Calculations on SiH2Cl* on Si-terminated RhSi(011) (MnP prototype, b < a < c) at a preadsorbed Si coverage of 12.6 nm⁻² (1.58 nm² cell) with rev-vdW-DF2 (remark: this method missed its lab check on clean surfaces; an adsorbed state may be short-lived; the search may have missed a lower arrangement of the layer) yield a ΔE_ads relative to the clean surface (positive = weaker adsorption) of 0.65 eV. Calculations on a surface O atom (bonded to W of the adsorbate; 2.3 Å above the adsorbate-free surface's top heavy atom) beside the adsorbed product of the step WF5* → WF4* + F* (earlier: WF6 dissociates at its bond to F) on bare monoclinic ZrO2(-111) (coverage 0.75 per nm²) with r2SCAN+rVV10 (remark: the product may have lower forms) yield a length of the O-W bond to the adsorbed species of 1.68 Å. With DFT-HSE06, we obtain for Sr(Hf)-W(Hf) in monoclinic HfO2 in P21/c, no. 14 (charge -2, spin 1, about C1 symmetry, nucleus: Hf with 7 O at 2.04 to 2.24 Å, 3.39 Å from the atom with the most spin) (remark: hardly checked against measurements for such a metal; the isotropic part lacks core polarization) a hafnium-177 hyperfine interaction tensor eigenvalue closest to zero of 7.99 MHz, a ¹⁷⁷Hf A-tensor eigenvalue of intermediate magnitude of 8.44 MHz and a ¹⁷⁷Hf principal hyperfine coupling constant (largest in magnitude) of 8.97 MHz. Calculations on Mo interstitial in a-Zn2SiO4 (charge +3, Fermi level at mid-gap, mean over cells' lowest sites) with DFT-r2SCAN (remark: not checked against measurements; a learned potential made the glass) yield a solution energy with bulk molybdenum as the reference state of -0.33 eV. Calculations on aqueous [Si(C9H6NO)(OH)4]⁻ (trigonal bipyramidal, singlet, ligand bound by 1 phenolic O; ligand, in any protonation state: 8-hydroxyquinolinate) with B3LYP-D4/C-PCM with no outer waters yield a bond length from Si to the phenolic O of the ligand of 1.810 Å, a shortest Si–O(hydroxide) distance of 1.688 Å and a length of the longest silicon–hydroxide bond of 1.763 Å. With r2SCAN molecular dynamics, we obtain for one impact of a neutral 25 eV Ar atom on rearranged amorphous SiO2 with F (incident along the normal, aimed at a point 0.1 Å from the highest Si atom, on a line that passes 0.89 Å from F 0.8 Å above the top and 0.10 Å from Si 0.4 Å below the top, slab at 0 K) (remark: not checked against measurements; one trajectory, not a mean; a learned potential made the glass) an Ar kinetic energy after reflection of 2.89 eV, a final-to-initial energy ratio of scattered Ar of 11.6 %, a polar emission angle of reflected argon, measured from the target normal of 59 deg and an angular deflection of the scattered argon from its initial direction of 121 deg. With LAK on r2SCAN geometries, we obtain for AlN:Te (P63mc, [Te] = 3.0×10²¹ cm⁻³, 6.25% of N sites) (periodic array of neutral dopants, at the undoped r2SCAN lattice, no spin-orbit coupling) (remark: not checked against measurements; the structure may be peculiar to so small a cell) a computed mean energy of the third-lowest minority-spin impurity band in the gap (above the valence band edge) of 4.45 eV, a computed bottom of the third-lowest minority-spin impurity band in the gap (above the valence band edge) of 3.85 eV, a computed top of the third-lowest minority-spin impurity band in the gap (above the valence band edge) of 4.73 eV, a filling of the third-lowest minority-spin impurity band in the gap of 0.0 %, a share on Te of the third-lowest minority-spin impurity band in the gap of 1 % and a share on Te's neighbors of the third-lowest minority-spin impurity band in the gap of 43 %. With detailed balance with unit sticking on rev-vdW-DF2, we obtain for SiCl3N(CH3)2 adsorbed on Si-terminated HfSi(210) (axes b < c < a) (remark: this method missed its lab check on binding energies) a log10 of the thermal desorption rate constant k_des in s⁻¹ at 200 °C of 9.4, a log10 of the thermal desorption rate constant k_des in s⁻¹ at 300 °C of 10.9 and a log10 of the thermal desorption rate constant k_des in s⁻¹ at 400 °C of 12.0. With LAK on r2SCAN geometries, we obtain for an O atom (bonded to 4 In at 2.14 to 2.21 Å) in am-In2O3 (defect-free, quenched sample 5) (remark: such values missed their lab check; a learned potential made the glass) an oxygen-17 quadrupolar coupling C_Q of 1.45 MHz. With r2SCAN+rVV10, we obtain for a C atom (in C6H18N3Ta; bonded to 3 H and N; one of 6 alike) of the adsorbed product of the step O-H* + O-Ta(NMe2)4* → (O)2Ta(NMe2)3* + HNMe2 (earlier: Ta(NMe2)5 binds at O-H and loses NMe2 as HNMe2) on amorphous Ta2O5 with 4.7 OH per nm² (coverage 0.79 per nm²) (remark: one small patch, and a learned potential made the glass; the surface is metastable, as it has a lower form; the product may have lower forms) a minimum C–H bond length of 1.09 Å, a largest bond length d(C–H) of 1.10 Å, a carbon–nitrogen bond length of 1.45 Å and a vertical position with respect to the top non-H surface atom prior to adsorption of 0.1 Å. Calculations on the aqueous-phase oxidation of Si(OH)3-SiH(SiH3)2 (a model cluster for silicon) by HO2⁻ at the Si-Si bond (3 further explicit waters, etchant at 1 mol/L, multistep oxidation) with PBE0-D3(BJ)/SMD//B3LYP-D4 (remark: this method missed its lab check; the change with temperature is unreliable) yield a log10(k_Eyring/s⁻¹) per bond at 80 °C with 1 mol/L etchant of 6.3. Calculations on Li(Ge) in α-quartz GeO2 in P3121, no. 152 with DFT-HSE06 yield a nearest-neighbor Li-O distance (charge state -3) of 1.89 Å and a Δr(Li) from the lattice site, q = -3 of 0.17 Å. Calculations on Au(Sb) in orthorhombic S3Sb2 (on the 4c site with 6 S neighbours at a mean 2.84 Å, with the pure elements as reservoirs) with r2SCAN+rVV10 with HSE06 band edges (remark: not checked against measurements) yield a formation energy ΔE_f with the Fermi level at the center of the bandgap of 1.28 eV and a stable charge state q at midgap E_F of -2 e. Calculations on BH2 adsorbed on the Mo(321) surface precovered with 10.8 × 10^14 F atoms/cm² (1.11 nm² cell) with rev-vdW-DF2 yield a net Bader charge of the adsorbate of -0.63 e, an adsorption-induced work function change of 0.35 eV and a maximum harmonic vibrational wavenumber of the adsorbate of 2505 cm⁻¹. Calculations on a single Hf adatom at an A step (with a square microfacet) of Ag(111) with r2SCAN+rVV10 (remark: this method missed its lab check on barriers; the adatom is metastable, as it's lower once it enters or rearranges the surface) yield a hop barrier on the terrace at the top of the step of 0.082 eV, a barrier to adatom hopping along the ascending step edge, on the lower terrace side of 0.362 eV, a downhill hopping barrier across the step, from the upper edge of 0.751 eV, an Ehrlich–Schwoebel barrier for hopping (step-descent saddle energy minus terrace saddle energy) of 0.754 eV, a step-down diffusion barrier via atomic exchange, relative to the upper-edge site of 0.012 eV and a saddle-point energy for step descent by exchange relative to the terrace-diffusion saddle point of 0.014 eV. Calculations on vacant O site in amorphous In–Ga oxide (In:Ga = 1:2) (180-atom sample no. 4) with HSE06 (relaxed in HSE06) + transition-state theory with r2SCAN prefactors (remark: a learned potential made the glass; not checked against measurements; corrected for the glass's own relaxation) yield a log10 of the defect diffusivity in cm²/s, charge +2, 100 °C of -20.0, a log10 of the defect diffusivity in cm²/s, charge +2, 200 °C of -15.9, a log10 of the defect diffusivity in cm²/s, charge +2, 300 °C of -13.2 and a log10 of the defect diffusivity in cm²/s, charge +2, 400 °C of -11.4. Calculations on the reaction ZrCpCl3(g) + 23/3 SiH2Cl2(g) → ZrSi2(s) + 17/3 SiCl2(g) + 5/2 C2H4(g) + 5/3 H2(g) + 7 HCl(g) with optB88-vdW//rev-vdW-DF2 (remark: this method missed its lab check, putting depositions too far uphill) yield a ΔE_el for the reaction of 14.71 eV, a Gibbs free energy change at 200 °C for gaseous reactants and products each at 1 bar of 8.97 eV, a Gibbs free energy change at 300 °C for gaseous reactants and products each at 1 bar of 7.82 eV and a Gibbs free energy change at 400 °C for gaseous reactants and products each at 1 bar of 6.68 eV. With HSE06 on r2SCAN geometries, we obtain for an O atom (bonded to 2 Ga and 1 Zn; 2.85 Å from the defect) at an O vacancy holding one H (charge -1; as H on metal; the missing O was bonded to 2 Ga and 1 Zn; nearest metals Zn at 1.7 Å, Ga at 1.7 Å, Ga at 2.1 Å, Zn at 3.4 Å and Ga at 3.5 Å) in amorphous ternary oxide containing gallium and zinc in a mole ratio of 1 to 1 (remark: such values missed their lab check; a learned potential made the glass; metals trap two of the electrons) an oxygen-17 quadrupolar coupling C_Q of 5.44 MHz. With DFT-HSE06, we obtain for F(O)-Hf(Al) in alpha-Al2O3 (charge -1, spin 1/2, about C1 symmetry, nucleus: Al with 5 O at 1.81 to 2.05 Å, 2.68 Å from the atom with the most spin) (remark: the isotropic part lacks core polarization) a ²⁷Al principal hyperfine constant A_ii (smallest in magnitude) of 210 MHz, an aluminum-27 A-tensor principal value ranked second by magnitude of 211 MHz and a principal ²⁷Al hyperfine coupling of largest magnitude of 253 MHz. Calculations on Zn on Si's site next to Zn on Si's site in diamond cubic Si in Fd-3m (net spin 1 μB at charge -1 and 0 μB at charge -2) with DFT-HSE06 yield a configuration-coordinate difference ΔQ between the q = -1 and q = -2 equilibrium geometries of 0.95 amu^½ Å and a maximum atomic displacement between charge states -1 and -2 of 0.05 Å. With DFT-HSE06, we obtain for As substituting for Ga near the interface of Al2O3 with the cation-terminated In0.5Ga0.5As(001) surface (3.1 Å into the In0.5Ga0.5As from interface 1, the upper cation-terminated (001) face of In0.5Ga0.5As against Al2O3, at a site bonded to 4 As) (remark: one site in one model; the defect moves or rebonds away from this site; this method missed its lab check; includes rebonding) a vertical transition level relative to the valence band maximum of In0.5Ga0.5As, q = +1 → 0 of 0.70 eV, an E(q = 0, geometry of q = +1) − E(q = 0, relaxed geometry) of 0.26 eV, a vertical transition level relative to the valence band maximum of In0.5Ga0.5As, q = 0 → +1 of -0.20 eV, an E(q = +1, geometry of q = 0) − E(q = +1, relaxed geometry) of 0.63 eV and a configuration-coordinate difference ΔQ between the +1 and 0 charge states of 16.5 amu^½ Å. Calculations on the etch step (*Ge)2GeBr2 → the surface without it + GeBr2(g) (GeBr2 leaving; once the site has reacted with 1 Br2) on Br/Ge(100)-(2×1) with Br-Ge-Ge-Br dimers (1.28 nm² cell) with HSE06-D3(BJ)//r2SCAN+rVV10 (remark: r2SCAN+rVV10 missed its lab check on barriers; a lower path may exist; includes the strain of a crowded layer; one ligand starts as a bridge to another atom; other bonds change too) yield a ΔE‡ of 0.67 eV, a transition-state energy relative to the adsorbed products of 0.36 eV and an effective barrier (largest energy rise from an earlier to a later state along the pathway, including desorption) of 0.82 eV. Calculations on the nearest metal to an H on metal at an O vacancy holding one H (charge +1) in amorphous In-Zn oxide (In:Zn = 2:1) with HSE06 ΔSCF on r2SCAN geometries (remark: not checked against measurements; a learned potential made the glass; without the cell's charged background, about 0.2 eV higher per unit of positive charge; some sites aren't minima in HSE06; some sites include a lasting rearrangement of the glass) yield an In 3d BE shift vs. the defect-free film's In mean (average of 17 In sites) of 0.08 eV, a lowest In 3d binding energy shift among 17 In sites with respect to the In average in the defect-free film of -0.43 eV, an E_b(In 3d, highest of 17 In sites) − E_b(In 3d, defect-free film mean) of 0.60 eV, a ΔE_B(In 3d) averaged over the 12 sites with a first coordination shell of 4 O and 1 H, measured from the mean In value in the film without defects of 0.18 eV and a ΔE_B(In 3d) averaged over the 5 sites with a first coordination shell of 5 O and 1 H, measured from the mean In value in the film without defects of -0.14 eV. With r2SCAN+rVV10//rev-vdW-DF2, we obtain for the dissociation of adsorbed CNH into adsorbed CN and H on Pt(111) (remark: not checked against measurements) a reaction energy E_rxn, non-interacting separate adsorbates of 0.36 eV.